Computed values

At the PBEsol level, monoclinic In$_{4}$AlGaAs$_{2}$Sb$_{4}$ in Cm shows an energy of mixing ΔE$_{mix}$ (reference states: In$_{2}$AlAsSb$_{2}$ and In$_{2}$GaAsSb$_{2}$, both in space group Imm2) of 0.310 meV per atom.